PdPtSn2Se2 (space group P21) / derived from perturbation theory for the dielectric response (r2SCAN) / mean Born charge of Pd: -2.09 e / largest principal refractive index: 4.96
Ge2PdPtSe2 (space group P21, #4) / derived from perturbation theory for the dielectric response (r2SCAN) / mean Born charge of Pd: -2.23 e / largest principal refractive index: 5.03